Calculated properties

At the r2SCAN level, an O interstitial (O_i) in zinc-blende AlSb (charge state -2) shows a distance from O to Sb (the 4th to 6th nearest Sb) of 3.41 Å and a stretching force constant between O and Sb (the 4th to 6th nearest Sb) of 0.9 eV/Å².